First-principles data

Compound	Symmetry	System	Method	Remark	A_iso(⁶⁹Ga) [MHz]	Axial hyperfine coupling constant b of ⁶⁹Ga (with A∥ = a + 2b) [MHz]
GaN (gallium(III) nitride)	-	Ca–H complex (Ca(Ga)–H(i)), charge +1, spin 1/2, about C1 symmetry, nucleus: Ga with 4 N at 1.92 to 1.96 Å, 1.96 Å from the atom with the most spin	PBEsol on HSE06 geometries	the isotropic part lacks core polarization	-53.5	2.45
β-Ga2O3	C2/m	Si on Ga's site next to Zn on Ga's site, charge +1, spin 1/2, on the Ga site with 4 O at a mean 1.84 Å and the Ga site with 4 O at a mean 1.84 Å, about C1 symmetry, nucleus: Ga with 4 O at 1.82 to 1.87 Å, 3.25 Å from the atom with the most spin	PBEsol on HSE06 geometries	the isotropic part lacks core polarization	-26.9	0.75